Computed values

At the r²SCAN+U level, Fe23O25 (P-1) shows a volume of 10.3 Å³ per atom.
At the r2SCAN meta-GGA level, AlGe$_4$ (R$\bar{3}$m, rhombohedral) shows a density of 4.71 g/cm³, an energy above competing phases of 244 meV/atom, a cohesive energy of 3.58 eV/atom and a states at Fermi level of 0.35 per eV per atom.
According to r2SCAN meta-GGA, PbHfF$_8$ (I$\bar{4}$m2, tetragonal) has a mass that the first step gives off as F2 of 3.5 %.
At the r²SCAN+rVV10 level, InC2 (C2/m) shows a volume of 15.1 Å³ per atom.
According to r2SCAN meta-GGA, MgInAlSiS6 (P31) has a density of 2.81 g/cm³ and a cohesive energy of 4.06 eV/atom.
According to r²SCAN+rVV10, CuPtMo2S6 (C2) has a formation energy of -0.65 eV per atom.
According to HSE06 hybrid DFT, Cr$_2$Se$_2$S (C2/c, monoclinic) has a computed band gap of 0.71 eV.
At the HSE06 hybrid DFT level, K3DyF6 (#225) (remark: 4f levels left out) shows a computed band gap of 7.93 eV.